## fluorite AuAl2(110) under a thin melt-quenched TiN layer, layer of 44 atoms per nm², mean of 2 samples, 153 Å² surface cell
PBEsol+SOC + Boltzmann transport results
remark: the same calculation in r2SCAN missed its lab check on pure metals; a learned potential made the layer; the bare face reconstructs in this cell; so thin a layer can crystallize, which makes the result depend on the cell
diffuseness 1 - p of electron scattering (share of drift momentum lost, 0 if specular): 0.895
added resistivity times thickness per surface of a thick film (averaged over current directions): 17.86 μΩ cm nm
added resistivity times thickness per surface of a thick film (current along [1-10]): 20.32 μΩ cm nm
added resistivity times thickness per surface of a thick film (current along [001]): 15.39 μΩ cm nm

## low-density amorphous InGaZnO₄ (5.24 g/cm³), O atom (bonded to 1 In, 1 Ga and 2 Zn at 1.88 to 2.48 Å), defect-free, quenched sample 6
r²SCAN results
remark: such values missed their lab check; a learned potential made the glass; the sign means little, as η is near 1
quadrupole coupling C_Q of ¹⁷O: 3.57 MHz
field-gradient asymmetry η: 0.92

## β-ZrF₄(100) surface, ligand transfer F* + CCl4 → Cl* + CFCl3, which hands Cl to a top Zr atom (originally bonded to 6 F), 1.54 nm² cell
rev-vdW-DF2//r²SCAN+rVV10 results
remark: r2SCAN+rVV10 missed its lab check on barriers
activation barrier (from the adsorbed state): 0.56 eV
transition-state energy (relative to the separated reactants): 0.21 eV
reverse barrier (from an intermediate): 0.18 eV
overall barrier (largest rise from any state to a later one, desorption included): 0.56 eV

## conversion of adsorbed MoF₆ and adsorbed hydrogen into adsorbed MoF₅ and adsorbed HF on Mo(111)
harmonic transition-state theory on rev-vdW-DF2 results
remark: this method missed its lab check on barriers; only an estimate, as no saddle converged; further bonds break past the saddle
log10 of the forward rate constant in s⁻¹ (200 °C, per site at unit coverages): 8.2
log10 of the forward rate constant in s⁻¹ (300 °C, per site at unit coverages): 8.7
log10 of the forward rate constant in s⁻¹ (400 °C, per site at unit coverages): 9.1
log10 of the backward rate constant in s⁻¹ (300 °C, per site at unit coverages): 3.5

## process Mo(NH₃)Cl₄(a) → Mo(HCl)(NH₂)Cl₃(a) on a β-Mo₂N(001) slab terminated by Mo/N
optB88-vdW//rev-vdW-DF2 results
remark: this method puts whole depositions too far uphill
reaction energy (each species adsorbed separately): 1.19 eV

## fcc Ir symmetric tilt Σ5 (310)/[001] GB with Ru solute, one solute atom per 0.94 nm²
GGA-PBEsol results
remark: only its sign in r2SCAN was checked against measurements
Rice-Wang change in the work of separation per solute atom (negative if embrittling) (solute at its most stable site on either fracture surface): 0.02 eV

## free-standing (001)-oriented anatase TiO₂ film (I41/amd, 6 cation layers thick), 2×2 cell, with 2 × (O added as a peroxide) on each face per 57 Å² cell
one-shot HSE06 on r²SCAN+rVV10 orbitals and geometries results
remark: not checked against measurements; one-shot gaps come out too wide in this compound; the k-mesh can miss a band edge
electron affinity (from the bulk band edge, mean of both faces): 4.49 eV

## monoclinic ZrO₂, Ga substitutional on Zr, charge -1, no free-carrier scattering, averaged over directions
r²SCAN + T-matrix and Boltzmann transport results
remark: this method missed its lab check on dopants that give free carriers; the defect's scattering is probably a little low; the host's anharmonic force constants fit less well than usual
lattice thermal conductivity at 300 K (1e17 defects/cm³): 10.8 W/(m K)
lattice thermal conductivity at 300 K (1e18 defects/cm³): 10.8 W/(m K)
lattice thermal conductivity at 300 K (1e19 defects/cm³): 10.6 W/(m K)
lattice thermal conductivity at 300 K (1e20 defects/cm³): 9.36 W/(m K)
lattice thermal conductivity at 300 K (1e21 defects/cm³): 5.78 W/(m K)

## dried non-crystalline SiO₂ with strained, surface-exposed Si and free OH at an areal density of 1.4 nm⁻², O atom (bonded to O and Si of the surface) of adsorbed atomic O, coverage 0.69 per nm²
HSE06 ΔSCF on r²SCAN+rVV10 geometries results
remark: its lab check passed, but had no case like this; one small patch, and a learned potential made the glass; the surface is metastable, as it has a lower form; a bond of the surface opens; less sure, as electrons probably drifted into a level that the hole pulls down
core-level O 1s binding energy (from the vacuum level of the adsorbate-free surface, calibrated to one measured line): 539.58 eV
core-level O 1s binding-energy shift (relative to the substrate's own line): 1.42 eV

## gaseous SiH2Et⁺, singlet, cation of: ethyldihydridosilicon
ωB97X-D3(BJ) results
Hirshfeld charge on the Si atom: 0.64 e
Hirshfeld charge on each lone H on the central Si: 0.01 e
Hirshfeld charge on the ethyl ligand: 0.35 e

## Mo/o-Hf₀.₅Zr₀.₅O₂/Mo stack in short circuit ((001)-oriented Pca2_1 film, (110)-oriented metal), 8 cation planes thick, ordered alloy, bcc Mo strained to fit the film, abrupt single-domain model, polarization counted from cubic fluorite, with Al in place of all the outermost cations and 1/2 O removed for each outermost cation at its top interface, polarized toward the top interface, at the interface that the polarization points away from
r²SCAN+rVV10 results
remark: not checked against measurements
distance from the film's outermost cations to the electrode's first plane: 2.77 Å
buckling of the electrode's first plane: 0.28 Å
Bader charge of the nearer half of the electrode: 2.97 e/nm²
mean Bader charge of the film's outermost O: -1.25 e
greatest height of the film's O beyond its outermost cations: 1.46 Å

## β-Si₃N₄(0001) surface terminated with 6.0 OH nm⁻² and 6.0 NH nm⁻², reaction Ru(dmbd)(CO)3 → Ru(dmbd)(CO)2* + CO (Ru(dmbd)(CO)3 = tricarbonyl(2,3-dimethylbutadiene)ruthenium), 1.50 nm² cell, gas at 10 Pa
transition-state theory on optB88-vdW//r²SCAN+rVV10 results
remark: r2SCAN+rVV10 missed its lab check on sticking probabilities; the slab has a lower form; with estimated vibrations
log10 of the net rate per site in s⁻¹, ignoring competing reactions (150 °C): -10.0
log10 of the net rate per site in s⁻¹, ignoring competing reactions (250 °C): -8.3
log10 of the net rate per site in s⁻¹, ignoring competing reactions (350 °C): -7.1
log10 of the net rate per site in s⁻¹, ignoring competing reactions (450 °C): -6.3

## [Zn(C₃H₄N₂)(OH)(H₂O)₃]⁺(aq), trigonal bipyramidal, singlet, ligand bound by 1 ring N, protonated at ring N; ligand, in any protonation state: pyrazole
B3LYP-D4/C-PCM with 12 explicit outer waters results
mean bond length from Zn to the ligand's ring N: 2.031 Å
mean bond length from Zn to hydroxide: 1.951 Å
mean bond length from Zn to water: 2.164 Å
number of hydrogen bonds donated to the outer waters: 7
number of hydrogen bonds accepted from the outer waters: 3

## bixbyite In2O3 (Ia-3), Mg on In's site, C2-symmetric In site, charge +1, no free-carrier scattering, 1e20 defects/cm³
HSE06 (partly with r²SCAN force constants) + T-matrix and Boltzmann transport results
remark: the same calculation in r2SCAN missed its lab check on dopants that give free carriers; the defect's scattering is probably a little low
reduction of the lattice thermal conductivity at 300 K: 13 %
added thermal resistivity at 300 K: 11 m K/kW

## gas-phase negative ion formation via e⁻ + ClF₂ → ClF + F⁻
r²SCAN-D4//ωB97X-D3(BJ) results
remark: not checked against measurements
thermochemical threshold energy at 0 K: -1.99 eV

## a-InGaZnO (In:Ga:Zn = 5:1:3), O atom (bonded to 3 In and 1 Zn; 2.50 Å from the defect) at an O vacancy holding two H (charge 0; as two H on metals; the missing O was bonded to 3 In and 1 Ga; nearest metals Ga at 1.9 Å, In at 2.3 Å, In at 2.3 Å, In at 2.4 Å and In at 3.5 Å)
LAK on r²SCAN geometries results
remark: such values missed their lab check; a learned potential made the glass
quadrupole coupling C_Q of ¹⁷O: 3.80 MHz

## La–Ti co-doped polar o-phase Hf₀.₅Zr₀.₅O₂ (Pca2_1) with La on 6.25% and Ti on 3.12% of cation sites, compensated by vacancies on 1.56% of O sites, stress-free, one quasi-random Zr15Hf14La2TiO63 cell, uniform polarization reversal with oxygen crossing the cation planes, through Pbcm
r²SCAN+rVV10 results
mean travel of the anions relative to the cations: 0.707 Å
effective charge of an anion over its travel: -2.03 e

## P42/nmc HfO₂ containing 3.12% uncompensated V_O per O site, clamped to the polar phase's (001) plane at 0% biaxial strain, in its own lowest orientation, Hf32O62 cell
HSE06 on r²SCAN+rVV10 geometries results
remark: not checked against measurements
highest filled level relative to the polar Pca21 film's (aligned at the anions): 0.27 eV
lowest empty level relative to the polar Pca21 film's (aligned at the anions): 0.31 eV

## the reaction HI* + Cl* → HCl* + I* on Rh(111)
RPBE//rev-vdW-DF2 results
activation barrier from the separately adsorbed reactants: 0.17 eV

## ZnTe (No. 216), perfect dislocation of pure screw character, Burgers vector 1/2⟨110⟩, line along ⟨110⟩, lowest core structure found, dipole array with cores 21 Å apart
HSE06 on r²SCAN geometries results
remark: this method missed its lab check
highest filled level above the bulk valence band (with a bulk gap of 2.24 eV): 0.13 eV
lowest empty level above the bulk valence band (with a bulk gap of 2.24 eV): 2.12 eV

## F-substituted α-Al₂O₃(0001) (initially bare, 5.1 O replaced per nm², 2 F per replaced O), 1.37 nm² cell
rev-vdW-DF2//r²SCAN+rVV10 results
shift of the vacuum level from the unmodified surface (against the potential deep in the slab): 1.64 eV

## CaNiN (No. 131), r2SCAN structure
GGA-PBEsol results
mean Fermi velocity: 4.50 ×10⁵ m/s

## C (No. 227), As–vacancy pair, in its lowest form at each charge
DD-r²SCAN results
lowest principal value of the elastic dipole (positive if it expands the crystal) (charge 0): -18.0 eV
middle principal value of the elastic dipole (positive if it expands the crystal) (charge 0): 28.6 eV
highest principal value of the elastic dipole (positive if it expands the crystal) (charge 0): 33.8 eV

## nickeline (NiAs) (No. 194), r2SCAN structure
HSE06 + Boltzmann transport with a constant relaxation time results
remark: the same calculation in r2SCAN missed its lab check on Hall coefficients for a constant mean free path; the lattice has imaginary phonons at 295 K in one or more functionals; the mean Hall coefficient's sign depends on the scattering that is assumed
ordinary weak-field Hall coefficient at 295 K (negative if electron-like) (field along a): 0.870 ×10⁻¹⁰ m³/C
ordinary weak-field Hall coefficient at 295 K (negative if electron-like) (field along c): -0.283 ×10⁻¹⁰ m³/C
ordinary weak-field Hall coefficient at 295 K (negative if electron-like) (averaged over directions): 0.486 ×10⁻¹⁰ m³/C

## clean (0001) facet of Ru, reaction Hf(OtBu)4 → C16H35HfO4* + H* (by C-H scission; Hf(OtBu)4 = tetrakis(tert-butoxo)hafnium) at a full inhibitor layer of (dimethylamino)trimethylsilane (bound by SiMe3(NMe2) → SiC5H14N* + ½ H2; 1.9 per nm²), 1.57 nm² cell, gas at 10 Pa
transition-state theory on optB88-vdW//r²SCAN+rVV10 results
remark: not checked against measurements; an unconfirmed saddle; assumes that the H is carried off; the inhibitors move aside, over an unknown barrier; with estimated vibrations
log10 of the net rate per site in s⁻¹, ignoring competing reactions (150 °C): -6.7
log10 of the net rate per site in s⁻¹, ignoring competing reactions (250 °C): -6.5
log10 of the net rate per site in s⁻¹, ignoring competing reactions (350 °C): -6.4

## gas-phase dissociative electron attachment e⁻ + Mo(cod)(CO)2 → Mo(CO)2⁻ + cod, cod: 1,5-cyclooctadiene
B2GP-PLYP-D3(BJ)//ωB97X-D3(BJ) results
remark: not checked against measurements
thermochemical threshold energy at 0 K: 1.95 eV

## Mo-doped Σ9 (221)[1-10] symmetric tilt grain boundary of fcc Cu, one solute atom per 0.77 nm²
GGA-PBEsol results
remark: only its sign in r2SCAN was checked against measurements
Rice-Wang change in the work of separation per solute atom (negative if embrittling) (solute left where the cleavage finds it): 0.75 eV

## gaseous YI2(OH)⁺, doublet, rearranged, cation of: hydroxodiiodoyttrium
ωB97X-D3(BJ) results
shortest Y-I distance: 2.829 Å
Y-O distance: 1.932 Å

## single Zr atom on suspended 1H-MoS₂ monolayer with a 21.8° 5-7 tilt grain boundary having S-S bonds, at the transition state for passing through
r²SCAN+rVV10 results
distance from the sheet's mid-plane: 1.56 Å
Bader charge of Zr: 1.83 e
shortest Zr-S distance: 2.35 Å
shortest Zr-Mo distance: 2.95 Å
deformation energy of the sheet: 2.82 eV

## erbium-doped tetragonal HfO₂ (space group P42/nmc) with Er on 12.5% of its cation sites and compensating vacancies on 3.12% of its O sites, stress-free, one quasi-random Hf28Er4O62 cell
HSE results
remark: not checked against measurements; the tetragonal cell is distorted, and is tetragonal only on average
mean optical permittivity: 4.35

## hexagonal La2O3 (P-3m1), vacancy of O, charge -2, spin 1, on the O site with 4 La at a mean 2.39 Å, about C3v symmetry, nucleus: La with 6 O at 2.37 to 2.85 Å, 3.75 Å from the atom with the most spin, mean of 3 alike
HSE results
remark: hardly checked against measurements for such a metal; the orbital term is left out, and may be large; the isotropic part lacks core polarization
principal ¹³⁹La hyperfine value (smallest in size): 13.2 MHz
principal ¹³⁹La hyperfine value (middle in size): 29.2 MHz
principal ¹³⁹La hyperfine value (largest in size): 38.8 MHz

## aqueous conversion of [Co(HO2)3(H2O)3]⁻ (octahedral, quartet, ligand bound by 3 O, protonated at O ×3) to [Co(HO2)3(H2O)]⁻ (tetrahedral, quartet, ligand bound by 3 O, protonated at O ×3), balanced by liquid water; ligand, in any protonation state: peroxide
r²SCAN-D4/SMD//B3LYP-D4 with no outer waters results
remark: not checked against measurements
standard Gibbs energy change at 25 °C: -18.9 kJ/mol